Calculated properties

With r2SCAN, we obtain for H at a vacancy trap on the V sublattice of hexagonal V2AlC (vanadium aluminum carbide) (space group P6_3/mmc) (H adjacent to 3 V, after one Al hops from its regular site into the V vacancy) a shortest H-V interatomic distance of 1.88 Å and a H–vacancy distance (vacancy on the nearest ideal Al site) of 1.24 Å.